monoclinic Bi$_{3}$InSn$_{2}$Se$_{8}$ (C2/m) by r²SCAN → r2SCAN-calculated gap in the absence of spin-orbit effects 0.49 eV